r2SCAN+rVV10 gives an unsupported 6-cation-layer slab model of the rutile (P42/mnm) GeO2 (101) surface (p(2×1), both faces with 1 O replaced by 2 Cl apiece, per 46 Å² cell) (remark: not checked against measurements; the k-mesh can miss a band edge) an electron affinity (from the bulk band edge, face with the higher vacuum level) of 5.87 eV and an electron affinity (from the bulk band edge, face with the lower vacuum level) of 5.82 eV.

HSE06 predicts that a gallium dopant on a silicon site adjacent to a hydrogen interstitial defect in 4H-SiC in P6_3mc, #186 (4H polytype, charge -1, spin 1/2, on the quasi-cubic site of Si, about Cs symmetry, nucleus: Si with 4 C at 1.87 to 1.91 Å and 1 H at 1.95 Å, 1.95 Å from the atom with the most spin, mean of 2 alike) (remark: this charge is never the stable one; the isotropic part lacks core polarization) has an isotropic ²⁹Si hyperfine coupling a of -29.8 MHz and an axial ²⁹Si hyperfine coupling b (A∥ = a + 2b) of 0.59 MHz.

PBEsol on r2SCAN geometries gives a germanium dopant on a nitrogen site in VN in P-6m2, #187 (Δμ_i ≤ 0 and vacancy E_f ≥ 0 as the only bounds on the rich limits, no limits from other compounds) (remark: not checked against measurements) a solution energy (V-rich, Ge from bulk Ge) of 4.95 eV and a solution energy (N-rich, Ge from bulk Ge) of 7.71 eV.

RPBE on r2SCAN geometries predicts that substitutional Zn on the Ir site in amorphous Ir45Ta55 (averaged over the different sites) (remark: not checked against measurements; a learned potential made the glass; only 2 sites gave a value) has a substitution energy (against bulk Zn and bulk Ir) of 0.86 eV.

r2SCAN gives β-Ga2O3 (C2/m) with Lu on 1.67% of the Ga sites (6.3×10²⁰ cm⁻³) (periodic array of neutral dopants, site beside 6 O, at the undoped r2SCAN lattice, no spin-orbit coupling) (remark: not checked against measurements) a dopant scattering potential for electrons (rms matrix element times cell volume, between states 0.56 Å⁻¹ apart and 0.92 eV from the band edge) of 25 eV Å³.

LC-ωPBE-D3(BJ)/SMD//B3LYP-D4 gives aqueous-phase Si–N bond scission by F⁻/NH4⁺ in the SiN_x model cluster Si(NH2)(OH)2-N(SiH3)2 (associative route in 1 M pre-associated etchant with 3 extra explicit solvent waters) (remark: this method missed its lab check) a Gibbs energy of the third intermediate relative to the separated reactants (adduct, 25 °C) of 17.6 kJ/mol, a Gibbs energy of the fourth transition state relative to the separated reactants (Si-N breaks, 25 °C) of 38.5 kJ/mol and a Gibbs energy of the product complex relative to the separated reactants (25 °C) of -31.9 kJ/mol.

ωB97M-V//ωB97X-D3(BJ) predicts that the gas-phase dissociation BMe3(PMe3)⁺ → BMe3⁺ + PMe3 (remark: not checked against measurements) has a dissociation energy at 0 K of 2.32 eV.

r2SCAN+rVV10 predicts that the etch step (*N)2SiF2 + HF(g) → (*N)SiF3 + *NH (HF breaking the Si-N back bond; once the site has reacted with 1 HF) on (10-10) face of beta-Si3N4 carrying 4.5 NH2 and 4.5 NH groups per square nanometer (1.32 nm² supercell) (remark: this method missed its lab check on barriers) has an activation barrier (from the adsorbed state) of 1.86 eV, a transition-state energy (relative to the separated reactants) of 0.93 eV and a reverse barrier of 2.05 eV.

PW6B95-D3(BJ)//ωB97X-D3(BJ) predicts that the gas-phase oxidative addition CuCp + CH4 → CuH(CH3)Cp (remark: the same calculation in ωB97M-V missed its lab check on transition metals' reaction enthalpies; a species has a lower, rearranged form; a species is a high-lying triplet, not what would really form) has a reaction enthalpy at 298 K of 245.9 kJ/mol.

r2SCAN+rVV10 predicts that the reaction NH3 → NH2* + H* (dissociative adsorption) on Ag(111) surface, no adsorbates or surface termination groups (surface cell area 1.15 nm²) (remark: not checked against measurements) has an adsorption energy before reaction (negative if bound) of -0.58 eV, a reaction energy (from the separated reactants to the product) of 0.78 eV and a reaction energy (from the separated reactants to the product, at the best site found) of 0.66 eV.

PBEsol on HSE06 geometries gives a barium dopant on a hafnium site adjacent to a copper interstitial defect in monoclinic HfO2 (+1 charge state, S = 1, near-C1 symmetry) a net spin on all the Ba atoms of 0.03 electrons, a net spin on all the Cu atoms of 0.50 electrons, a net spin on all the Hf atoms of -0.01 electrons and a net spin on all the O atoms of 1.48 electrons.

r2SCAN+rVV10 predicts that the reaction Si-Si + H2 → Si-H + H-Si of one molecule with one Si-Si bond in amorphous SiO_x (x = 1.75) in a supercell of composition Si40O70 (at one 2.37 Å bond picked for a low transition state and for a low product, with the attacked Si bonded to 3 O and 1 Si, and the leaving Si to 3 O and 1 Si at angles of 107°, 110° and 112° to the bond, at the transition state) (remark: the glass is a bond-switching model; other bonds change too) has an imaginary wavenumber with the rest of the glass held still of 1217 cm-1, a distance from the attacked Si to the leaving Si of 2.74 Å, a distance from the attacked Si to the molecule's attacking H of 1.72 Å, a distance from the molecule's attacking H to the transferred H of 1.15 Å and a distance from the leaving Si to the transferred H of 1.81 Å.